First-principles data

When a complex of a substitutional lanthanum impurity at the hafnium site and an oxygen vacancy defect (LaHf–VO) in ordered Hf0.5Zr0.5O2 (Pc) (polar orthorhombic polymorph, (001) planes occupied alternately by hafnium and zirconium, net charge +2, electron spin 1/2, at the oxygen position averaging 2.11 Å from 2 Hf and 1 Zr, symmetry close to C1) is calculated with r2SCAN on HSE06 geometries (remark: the defect's images may have set the spin's place), the total net spin on hafnium atoms is -0.03 electrons, the total net spin on lanthanum atoms is 0.01 electrons, the total net spin on oxygen atoms is 1.03 electrons and the total net spin on zirconium atoms is -0.01 electrons.